Simulation summary

ZrNbN2 [#187], +4.5% uniaxial deformation along [11-20] | DFT-LDA (remark: without LO-TO splitting) | ω_max(Γ): 660 cm-1
WTa3N4 [#164] | PET-OMAD-S (machine-learned potential) | Voigt–Reuss–Hill shear modulus: 218.3 GPa | aggregate Young's modulus Y (VRH): 537.3 GPa | elastic modulus C11: 579.8 GPa | elastic modulus C12: 201.7 GPa | elastic modulus C13: 172.2 GPa | elastic modulus C33: 754.0 GPa
HfZrMo2C4 [#12], ε_biax = -1.6% in the (001) plane | MACE-MPA-0 (machine-learned potential) | ΔE vs. the undeformed cell: 11.66 meV per atom | ⟨σ_∥⟩ (tension positive): -10.45 GPa
Fe2CoNi [Pmm2], +1.2% shear strain between [001] and [010] | DFT (PBE) | magnetization M: 1.82 μB/atom
LiAgF2 [#166] | DFT (PBEsol) | lattice parameter along the a axis: 2.931 Å | c: 17.34 Å | D_calc: 5.900 g/cm3 | ⟨d_NN⟩: 2.129 Å
Sn2Si3CGe4 [#160] | GFN1-xTB (tight binding) (remark: without LO-TO splitting) | ω_max(Γ): 490 cm-1
Au2Ag3In3 [Pmm2] | DFT (PBEsol) | N(E) within ~0.2 eV of E_F: 0.263 states/eV per atom
Mo2AgTe4 [#227], in the Cr2AgTe4 lattice | DFT (PBE) | N(E) within ~0.4 eV of E_F: 0.638 states/eV per atom | spin polarisation in the vicinity of the Fermi level: 23.03 % | largest local magnetic moment (spin contribution): 2.039 μB
cubic TlI | DFT (r2SCAN) | computed electronic band gap: 2.07 eV; vs observed: TlI (Cmcm): band gap 2.79 eV
TaWMoP3 [P3m1] | DFT (PBE) | formation energy per atom: -0.67 eV atom⁻¹
CdMnSSe [#8] | DFT (PBEsol) | cell volume per atom: 24.5 A^3/atom
CoCuAl4O8 [#216] | MACE-MPA-0 (machine-learned potential) | lowest Γ-point phonon frequency excluding acoustic modes (imaginary reported as negative): 146.5 cm-1
zinc-blende AlAs [F-43m] | DFT (r2SCAN) | CBM effective mass: 0.31 m0; vs observed: electron mass 0.71 m_e (zinc blende, density-of-states)
CrTe2 [#205] | SevenNet-0 (machine-learned potential) (remark: doubtful: it includes the strain energy of another functional's geometry) | formation energy per atom: -0.20 eV atom⁻¹
Sc2GaN3 [#187], P3m1-type order, 33% pairs of dissimilar atoms | PET-MAD-S 1.6 (machine-learned potential) | cell volume per atom: 12.6 A^3/atom
Pb4HgSnS6 [P-3m1] | DFT (PBE) | lattice parameter along the a axis: 4.189 Å | c: 20.35 Å | D_calc: 7.198 g/cm3 | ⟨d_NN⟩: 2.935 Å